Simulation summary

According to r2SCAN, rhombohedral Sr3LaPd8 in R3m, No. 160 has a perceptual lightness L* of 79, a redness (a*) of 4, a b* value of 10 and a chroma C* of 11.